{"formula": "MgCd2S2Se", "sg": "P3m1", "xc": "PET-OMat-S (machine-learned potential)", "lowest ω_opt(Γ) (< 0 if imaginary) [1/cm]": 39.02}
{"formula": "hcp Fe", "sg": "P63/mmc", "case": "+1.5% uniaxial strain along [11-20]", "xc": "PET-OMAD-S (machine-learned potential)", "lowest ω_opt(Γ) (< 0 if imaginary) [1/cm]": 246.2}